Computed values

1. CrTaN2 (Cm, No. 8), cell parameters taken from CrMoN2: HSE03 largest spin moment on one atom 1.737 μB
2. ordered MoSSe0.5Te0.5, ultrathin sheet: RPBE (remark: doubtful: it includes the strain energy of another functional's geometry) formation energy -0.60 eV per atom
3. TlAg2AsO4 (I-42m, No. 121): GGA-PBE volume 16.6 Å³ per atom
4. SnSi5C6 (C2, No. 5), external pressure of 20 GPa: GLLB-SC hole mass (harmonic mean over directions) 0.619 m_e